Calculated properties

At the PET-OMat-S (machine-learned potential) level, Al3GaS4Se2 [Cm, No. 8] shows a transverse acoustic velocity vT in polycrystalline form of 2.724 km s⁻¹ and an elastic-constant Debye temperature TD of 304.7 K. At the r2SCAN level, Ti5S4 [I4/m, No. 87] shows a formation energy per atom of -1.43 eV per atom. According to r2SCAN, the (001) surface of Pt2Pd4In [C2/m, No. 12] (12.5 Å film) has a mean NN distance of 2.705 angstrom, a slab thickness d between the centres of the outermost atoms of 11.22 angstrom and a smallest interatomic separation of 2.647 angstrom. At the r2SCAN level, the (110) surface of Ni4AgAl5 [P4/mmm] (8.1 Å film) shows a DOS within ~0.2 eV of EF of 0.450 states/eV per atom. At the PBEsol level, the (11-20) surface of Cs3RbNa2As2 [P3m1, No. 156] (10.8 Å film) shows a conduction band minimum below the vacuum level of 2.29 eV. According to HLE17, La5Bi4Sb [Immm, No. 71] has a calculated bandgap of 0.66 eV. According to PBEsol, a thin (100)-oriented layer of BaPd2Sb2 (about 7 Å thick, with Pt for the outermost Pd) has a DOS within ~0.2 eV of EF of 0.630 states/eV per atom. At the PET-MAD-S 1.6 (machine-learned potential) level, In6AlGaSe6S2 [P1, No. 1] (remark: doubtful: it includes the strain energy of another functional's geometry) shows a formation energy per atom of -0.70 eV per atom. At the mBEEF level, NpO2F2 [R-3m, No. 166] shows a net magnetization of 0.20 μB/atom. At the WC level, a Br atom occupying a S lattice site in ReSSe [I-4m2, No. 119] (1 in 8) (remark: doubtful: the moment doesn't fit the electron count, so bands are partly filled on this k-mesh) shows a total spin magnetic moment of the cell of 0.889 μ_B and a maximum atom-resolved spin moment of 0.252 μ_B. At the B3LYP level, Ba3NiN2O [P4/mmm, No. 123] shows a calculated largest gap near EF of 1.823 eV, a calculated gap between the highest occupied and lowest unoccupied levels of 1.823 eV and a maximum atom-resolved spin moment of 1.111 μ_B. At the HSE06 level, the (110) surface of Nb5CrMn4 [P4/mmm] (6.4 Å film) shows a calculated bandgap of 0.00 eV. At the HSE06 level, neutral Mg on the Pd site (site 4 of 4) in MgTi2Pd9 [P4/mmm, No. 123] (48-atom cell) shows a DOS within ~0.4 eV of EF of 0.257 states/eV per atom. At the PBEsol level, the (010) surface of Ag2HgSiSeTe3 [Cm, No. 8] (8.8 Å film) shows an E_surf of 0.32 J/m². At the PBEsol level, a Nb atom occupying a Ti lattice site in Ti2IrRhNi2Al2 [P-4m2, No. 115] (1 in 8) shows a DOS within ~0.4 eV of EF of 0.826 states/eV per atom. According to PBEsol, the (10-10) surface of ScZrIn [P63/mmc, No. 194] (8.6 Å film) (remark: doubtful: the cells may differ in a second way, such as a distortion that only some of them made, so their differences needn't come from the stated change) has a DOS within ~0.2 eV of EF of 1.171 states/eV per atom. At the vdW-DF-cx level, the (010) surface of IrCo5Al6 [Cmmm] (18.2 Å film) shows a DOS within ~0.2 eV of EF of 0.467 states/eV per atom. At the WC level, Ta3Nb4 [I4/mmm, No. 139] (remark: doubtful: it includes the strain energy of another functional's geometry) shows a formation energy per atom of 0.00 eV per atom. According to PBEsol, a neutral C vacancy defect (next to 2 Hf and 4 Nb) in HfNb5C4 [P-1, No. 2] (30-atom cell, from the pure elements) (remark: doubtful: it relaxed to a cell whose proportions differ from the given one's by over 8%) has a defect formation energy of 1.77 eV. According to LDA, Ge substituting for Al (4-fold site) in CaAgAl6 [P4/mmm] (1 in 24) has a DOS within ~0.4 eV of EF of 0.281 states/eV per atom. According to r2SCAN+SOC, I substituting for Se in Sc2Se [P-3m1] (1 in 9) has a DOS within ~0.4 eV of EF of 1.078 states/eV per atom. At the vdW-DF2 level, SnGeSSe3 [Cm, No. 8] (remark: doubtful: it includes the strain energy of another functional's geometry) shows a formation energy per atom of -0.05 eV per atom. At the HSE12 level, the (0001) surface of CdO [P63/mmc, No. 194] (9.5 Å film) shows a calculated bandgap of 2.05 eV. In experiments on bulk CdO (Fm-3m), the optical gap is 2.5 eV. At the PBEsol level, the (001) surface of Hf2TiO6 [P42/mnm] (9.4 Å film) shows an ionization energy of 5.34 eV. At the GAM level, a neutral As vacancy defect (next to 4 Ga and 2 In) in In4Ga3As2Sb5 [P1, No. 1] (28-atom cell) shows a DOS within ~0.4 eV of EF of 0.454 states/eV per atom. According to r2SCAN+D3(BJ), Hf substituting for Bi (site 2 of 2) in Y3BiO7 [P-1] (1 in 4) has a calculated gap between the highest occupied and lowest unoccupied levels of 0.934 eV. At the r2SCAN+rVV10 level, an Al atom occupying a Si lattice site (site 3 of 5) in Sn3Si5Ge8 [Pm, No. 6] (1 in 10) shows a calculated gap between the highest occupied and lowest unoccupied levels of 0.000 eV. At the r2SCAN+rVV10+SOC level, HfAg3 [P4/nmm, No. 129] shows a DOS within ~0.2 eV of EF of 0.339 states/eV per atom. At the PET-MAD-S 1.6 (machine-learned potential) level, a neutral Bi vacancy defect in Mg3Rh3Bi [R-3m, No. 166] (28-atom cell, from the pure elements) shows a defect formation energy of 2.78 eV. According to optB86b-vdW, KY2MnO5 [Immm, No. 71] has a DOS within ~0.4 eV of EF of 0.180 states/eV per atom, a DOS spin polarization near EF of 93.31 % and a maximum atom-resolved spin moment of 3.556 μ_B. At the HSE12s level, TiV5Sb2 [P-4m2] shows a DOS within ~0.4 eV of EF of 0.601 states/eV per atom. According to SevenNet-l3i5 (machine-learned potential), a neutral Zn vacancy defect in CdZn3Sn2O8 [R-3m, No. 166] (28-atom cell, from the pure elements) has a defect formation energy of 5.22 eV.